Sr-Mg-Al compound SrMg5Al2 in Immm, (130) facet | DFT-r2SCAN | work function: 3.64 eV
Nb-Ir-Au compound Nb6IrAu in Pm-3, (221) facet | DFT-r2SCAN | work function: 3.86 eV
HfAu2 in I4/mmm, (211) surface | DFT-PBEsol | work function: 4.66 eV
N2 Si1 Y3(21-30) slab in P63/mmc | DFT (LDA) | work function: 2.63 eV
TaIrSi (tantalum iridium silicide) in Pnma, (111) facet | DFT-r2SCAN | work function: 4.57 eV
Fe-Co-Ga compound Fe5CoGa2 in P-4m2, (111) facet | DFT-r2SCAN | work function: 4.35 eV
Ag1 Sb1 Te1(100) slab in C2/m | r2SCAN+rVV10 | work function: 4.59 eV
Sc2MgGe2 (scandium magnesium germanide) in P4/mbm, (210) facet | DFT-r2SCAN | work function: 4.17 eV
TiV4W in C2/m, (310) surface | DFT-r2SCAN | work function: 4.79 eV
Y2AlGe3 in Pnma, (101) surface | DFT-r2SCAN | work function: 3.15 eV
Zr4GaC2 (zirconium gallium carbide) in P63/mmc, (0001) facet | r2SCAN+rVV10 | work function: 4.61 eV
Ta3Ni7 in P-1, (1-32) surface, no spin | DFT-r2SCAN | work function: 4.79 eV